## m-HfO2, Zr on the Hf site neighboring interstitial Cu (Zr_Hf–Cu_i), charge 0, spin 1/2, about C1 symmetry, nucleus: O with 3 Hf at 2.12 to 2.22 Å and 1 Zr at 2.32 Å, 2.32 Å from the atom with the most spin
HSE06 results
remark: this charge is never the stable one
PAW-sphere p spin population of the atom: 0.027 electrons

## *CH3CH2OH → *CH2CH2OH + *H on CH2CHCHCH2*-precovered Ru(0001), 2.0 CH2CHCHCH2* nm⁻², 1.02 nm² cell
harmonic transition-state theory on r2SCAN+rVV10//rev-vdW-DF2 results
remark: the same calculation in rev-vdW-DF2 missed its lab check on clean surfaces' barriers; any barrier to entering the layer is left out
decadic logarithm of the reactive sticking coefficient at 300 °C in the absence of blocking by the layer: -3.7

## dissociation of adsorbed SiHCl3 into adsorbed SiCl3 and H on CH2CHCH2-precovered Ni/Si-terminated NiSi(111) (1.7 CH2CHCH2/nm²), 1.16 nm² cell
harmonic transition-state theory on RPBE//rev-vdW-DF2 results
remark: any barrier to entering the layer is left out; may be too fast, as any rise to the separated fragments isn't counted
decadic logarithm of the reactive sticking coefficient at 300 °C in the absence of blocking by the layer: -10.4

## bare Pt(111), recoil ejection of Pt from the surface, kick along the outward normal to the Pt atom, which has 9 Pt-Pt bonds to the surface and is outermost, 0.80 nm² cell at 0 K
r²SCAN results
remark: this method missed its lab check on differences between elements' cohesive energies; r2SCAN probably overstates the slab's magnetism
frozen-geometry removal energy E_rem of neutral Pt: 7.06 eV

## subsurface B interstitial in W(100), 1.2 B atoms/nm², most stable site up to 2.15 Å deep
rev-vdW-DF2 results
remark: a host atom moved far off its site
wavenumber ν̃ of the lowest of three localised boron vibrations in a static lattice: 392 cm⁻¹
vibrational wavenumber of B in the frozen host (intermediate mode of three): 538 cm⁻¹
highest of the three vibrational frequencies of B (host atoms fixed): 646 cm⁻¹

## TiN (space group Fm-3m), ordered alloy with Cr on 1 of 8 Ti sites, neutral Ti7CrN8 cell of symmetry Fm-3m, in tension along [100], other stresses relaxed
r²SCAN results
remark: not checked against measurements; the structure may change to another form before the highest stress; the magnetic moment jumps along the path; earlier instabilities weren't tested; the pure host has one before its peak
nominal tensile strain at the stress maximum: 20 %
relative change in theoretical tensile strength σth vs. the pure host: -15.5 %

## ZrSiO4 (space group I41/amd), F on the O site neighboring interstitial H (F_O–H_i), charge -1, spin 1/2, about C1 symmetry, nucleus: Zr with 7 O at 2.19 to 2.35 Å and 1 F at 2.30 Å, with the most spin
DD-PBE0 on HSE06 geometries results
remark: hardly checked against measurements for such a metal; much of the isotropic part may be the PAW potential's error; the isotropic part is numerically unsure by about 3 MHz; the orbital term is left out, and may be large; the isotropic part lacks core polarization
⁹¹Zr isotropic hyperfine coupling constant: 154 MHz

## hydroxylated α-cristobalite SiO2(101) (single silanols, 4.9 OH/nm²), band of the antisymmetric In-C stretch of CH3 bonded to In (mixed with the bend of OH bonded to In and Si; one mode per cell) at the reacting site after the step O-SiMe3* + InMe3 → O-InMe2* + SiMe4 (earlier: SiMe3(NMe2) binds at O-H and loses NMe2 as HNMe2), 1.6 nm² cell
PBEsol results
remark: another conformer than in r2SCAN+rVV10; the product may have lower forms
mean internuclear distance r of the bonds taking part in the stretch: 2.129 angstrom

## TaIr (space group Pmma)
HSE06 results
remark: not checked against measurements; the lattice has imaginary phonons at 295 K in one or more functionals
ballistic conductance per unit area across the (111) plane: 0.952 ×10¹⁵ S/m²
direction-averaged specific Sharvin conductance: 0.826 ×10¹⁵ S/m²

## bare Cu(100), surface Cu atom (bonded to 8 Cu, and to O of the adsorbate; 0.1 Å above the adsorbate-free surface's top heavy atom; one of 2 alike) beside intact adsorbed iPrOH, coverage 0.99 per nm²
r2SCAN+rVV10 results
shortest Cu–Cu bond: 2.48 angstrom
length of the longest copper–copper bond: 2.62 angstrom
distance from surface Cu to the bonded O atom of the adsorbate: 2.24 angstrom

## amorphous Ga-Zn oxide (Ga:Zn = 1:2), O atom (bonded to 1 Ga and 2 Zn; 3.31 Å from the defect) at an O vacancy holding one H (charge -1; as H on metal; the missing O was bonded to 1 Ga and 3 Zn; nearest metals Zn at 1.8 Å, Zn at 1.9 Å, Zn at 1.9 Å, Ga at 2.3 Å and Zn at 3.2 Å)
r²SCAN results
remark: such values missed their lab check; a learned potential made the glass; metals trap two of the electrons, and in HSE06 such forms are almost never as stable as charge +1
¹⁷O C_Q: -3.53 MHz
EFG asymmetry parameter η: 0.72

## α-Al2O3 (space group R-3c), Si on the Al site neighboring Zr on the Al site (Si_Al–Zr_Al), charge -1, spin 1/2, about C1 symmetry, nucleus: Zr with 6 O at 2.10 to 2.23 Å, part of the defect and with the most spin
r2SCAN on HSE06 geometries results
remark: not checked against measurements; this charge is never the stable one
quadrupolar coupling constant of ⁹¹Zr: 29.0 MHz

## gaseous InCl2(Me-amd), name: dichloro(N,N'-dimethylacetamidinato)indium
binary-encounter-Bethe (BEB) theory on G0W0 levels//ωB97X-D3(BJ) results
remark: this method missed its lab check
maximum total electron-impact ionization cross section: 25.9 Å²

## Si, substitutional C neighboring interstitial F (C_Si–F_i), net spin 1 μB at charge 0 and 0 μB at charge -1, in a metastable form at charge -1
HSE06 results
remark: one charge is never the lowest (negative U); one charge would lose its carrier to a band
acceptor level (-1/0) above Ev: 1.23 eV
acceptor level (-1/0) below Ec: -0.09 eV

## amorphous Ga-Zn oxide (Ga:Zn = 5:1), O atom (bonded to 2 Ga and 1 Zn; 3.04 Å from the defect) at interstitial H (charge -1; as a hydroxyl; nearest metals Ga at 2.4 Å, Zn at 2.5 Å, Zn at 2.5 Å, Ga at 2.6 Å and Ga at 2.7 Å)
HSE06 on r2SCAN geometries results
remark: such values missed their lab check; a learned potential made the glass; metals trap two of the electrons; includes a lasting rearrangement of the glass
¹⁷O C_Q: 5.16 MHz

## first intermediate in the aqueous cleavage of the Si-N bond of Si(NH2)2(OH)-N(SiH3)2 (a cluster model of silicon nitride) by F⁻ with NH4⁺, 3 further explicit waters, etchant at 1 mol/L, its parts already together, associative path; at this point: adduct
ωB97M-V/SMD//B3LYP-D4 results
Si-N Wiberg bond order (bond to the leaving group): 0.65
net atomic charge of the silicon centre from intrinsic atomic orbitals: 1.80 e
IAO atomic charge on the departing N atom: -1.34 e
Wiberg bond index (WBI) for the new Si-F bond: 0.49

## N(CH3)2 on Si-terminated Mo3Si(110) with 11.8 preadsorbed Si atoms per nm², 1.35 nm² cell
optB88-vdW//rev-vdW-DF2 results
remark: the same calculation in rev-vdW-DF2 missed its lab check on clean surfaces; the surface itself rearranges
energy of formation from CH4(g), NH3(g) and H2(g): 0.82 eV
coverage-induced change in adsorption energy from the clean surface (positive if weaker): -0.10 eV

## CH3CCH2N(CH3)CH3 surface species on a Ni2Al3(10-11) slab with aluminum termination
optB88-vdW//rev-vdW-DF2 results
remark: the same calculation in rev-vdW-DF2 missed its lab check
energy of formation from CH4(g), NH3(g) and H2(g): 2.92 eV

## 4H-SiC, As on the Si site neighboring N on the C site (As_Si–N_C), in its lowest form at each charge
HSE06 results
remark: not checked against measurements
donor level (0/+1) above Ev: 1.78 eV
pressure coefficient of the (+1/0) transition level relative to the valence band maximum: 14 meV/GPa
rate of change with pressure of EC − ET for the (+1/0) level: -12 meV/GPa

## Ta_Si substitutional defect at the coincidence-site-lattice interface of Si-terminated CoSi2(111) with β-phase Si3N4(0001), one solute atom per 0.49 nm², matched at 4:1 surface cells, rotated by 0°, Si3N4 strained by -1.2% and -1.2%
r²SCAN results
remark: not checked against measurements; an idealized interface, with no sites tried inside the Si3N4; depends on the coverage, as the cell is narrow; the fracture surfaces are metastable; holds only for this coverage, as the guest rebuilds the face; includes a transfer of charge that parted faces wouldn't have
free-surface segregation energy E_seg^FS (solute on the Si3N4 fracture surface, referenced to a substitutional site in bulk CoSi2, negative if bound): 0.34 eV

## adsorbate-free In2O3(111) in the bixbyite structure, surface In atom (bonded to 4 O, and to Cl of the adsorbate; 0.9 Å below the adsorbate-free surface's top heavy atom) beside reacted TaCl5 (split into Cl4Ta (on In and O) and Cl (on In)), coverage 0.56 per nm²
r2SCAN ΔSCF on r2SCAN+rVV10 geometries results
remark: its lab check passed, but had no case like this; its calibration, in a metal, may not carry over; other products may be lower
binding energy Eb of the indium 3d5/2 level with respect to the vacuum level of the surface without adsorbates (calibrated to one measured line): 449.82 eV

## a-InGaZnO4 (low density, 5.24 g/cc), Zn atom (bonded to 4 O; 3.02 Å from the defect) at an O vacancy holding two H (charge 0; as two H on metals; the missing O was bonded to 1 In, 1 Ga and 1 Zn; nearest metals Ga at 1.7 Å, Zn at 2.0 Å, In at 2.6 Å, Zn at 3.0 Å and In at 3.6 Å)
HSE06 on r2SCAN geometries results
remark: such values missed their lab check; a learned potential made the glass; includes a lasting rearrangement of the glass
⁶⁷Zn NQCC (C_Q): 27.3 MHz

## a single Au adatom at a B step (with a triangular microfacet) of Rh(111)
transition-state theory on r2SCAN+rVV10 with PBEsol's prefactor results
remark: this method missed its lab check on barriers; the slab's magnetism may be an artefact; the prefactor is assumed, and may be tenfold off
frequency per pathway of exchange descent at the step edge at 25 °C: 3.0 s⁻¹
frequency per pathway of exchange descent at the step edge at 100 °C: 650 s⁻¹
frequency per pathway of exchange descent at the step edge at 250 °C: 290000 s⁻¹
frequency per pathway of exchange descent at the step edge at 400 °C: 8.6e+06 s⁻¹

## the reaction Mo((CH3)3CN)2(N(CH3)2)2* → Mo((CH3)3CN)2(CH3NCH2)(N(CH3)2)* + H* on Mo(321) precovered with 9.0 NH per nm², 1.67 nm² cell
r2SCAN+rVV10//rev-vdW-DF2 results
remark: the same calculation in rev-vdW-DF2 missed its lab check on clean surfaces' barriers; the layer rearranges into a higher form than its reference, and a lower one may exist; the search may have missed a lower arrangement of the layer; the clean surface's value is doubtful
TS energy shift, covered minus clean surface, gas-referenced: 3.22 eV